First-principles data

r2SCANh run on RbPd3O6 in C2/m finished: E_form = -0.69 eV per atom
rev-vdW-DF2 run on Ti5Al2CN2 in R-3m finished: volume per atom = 12.6 Å³ per atom